Calculated properties

| Crystal | System | Method | Remark | Barrier height from the separately adsorbed reactants [eV] |
|---|---|---|---|---|
| reaction Rh(acac)(cod)* + O* → Rh(cyclo[CH2CH2CHCHCH2CHCHCH])(acac)* + OH* on Rh(100) | acac: acetylacetonate, cod: 1,5-cyclooctadiene | RPBE//rev-vdW-DF2 | - | 1.21 |
| reaction Ru(Me-amd)2* + O* → Ru(CH3NC(CH3)NCH2)(Me-amd)* + OH* on Ru(10-15) | Me-amd: N,N'-dimethylacetamidinate | RPBE//rev-vdW-DF2 | the barrier may be far too high, as the path may not begin at the reactant's lowest pose | 1.85 |
| Zn(C₂H₅)* + WOF₄* → Zn(C₂H₅)F* + WOF₃* on W(110) | - | optB88-vdW//rev-vdW-DF2 | the same calculation in rev-vdW-DF2 missed its lab check; a lower path, on which other bonds change too, may exist; only an estimate, as no saddle converged | 1.14 |
| reaction of adsorbed MoCl₄ with adsorbed B to give adsorbed MoCl₃ and adsorbed BCl on Mo(321) pre-covered with 16.2 B atoms per nm² | 1.11 nm² cell | rev-vdW-DF2 | this method missed its lab check on clean surfaces' barriers; a pose with a barely broken bond is lower; an adsorbed state may be short-lived; it may split as it lands; the search may have missed a lower arrangement of the layer; only an estimate, as no saddle converged | 0.03 |
| reaction Ir(CH2CHCHCH2)(Cp)* + O* → Ir(cyclo[CCHCHCHCH])(CH2CHCHCH2)* + OH* on Ir(100) | - | RPBE//rev-vdW-DF2 | - | 0.36 |
| reaction ZrF* + H* → Zr* + HF* on Al-terminated D023-ZrAl3(110) | - | rev-vdW-DF2 | this method missed its lab check; the saddle is only one stage's, and another may be higher; DFT didn't follow the whole path | 2.60 |
| Langmuir–Hinshelwood step acac(a) + CH₃CH₂OH(a) → Hacac(a) + CH₃CH₂O(a) over Pt(111) | Hacac: acetylacetone (enol), acac: acetylacetonate | optB88-vdW//rev-vdW-DF2 | the same calculation in rev-vdW-DF2 missed its lab check; the top lies below the separated reactants or products | 0.17 |
| reaction MoO₂Cl₂* + SiI₃* → MoO₂Cl* + SiClI₃* on Si-terminated hexagonal MoSi₂(101̄1) | - | optB88-vdW//rev-vdW-DF2 | the same calculation in rev-vdW-DF2 missed its lab check; the surface itself rearranges; an adsorbate has partly split; a lower path, on which other bonds change too, may exist | 2.06 |